Calculated properties

compound & symmetry & system & functional & remark & result \\
\hline
SnSi5C6 & P3m1 & - & PET-MAD-S 1.6 (machine-learned potential) & - & bulk modulus B$_0$ 195 GPa \\
SnPbTe$_2$ & P4/nmm, tetragonal & V$_{\mathrm{Te}}^{0}$ (next to 5 Pb and 1 Sn), 32-atom cell, μ$_i$ = μ$_i$(pure element) & DFT-PBEsol & - & defect formation enthalpy ΔH$_f$ 1.92 eV \\
WSTe & P3m1 & neutral Te interstitial, 36-atom cell & PBE+D3(BJ) & - & density of electronic states g(E) within roughly 0.4 eV on either side of the Fermi level 0.086 states/eV per atom \\
Zn$_2$NCl & R3m, rhombohedral & - & PET-OMAD-S+D3(BJ) (machine-learned potential) & without LO-TO splitting & maximum zone-center phonon frequency (no LO-TO splitting) 608 cm^-1 \\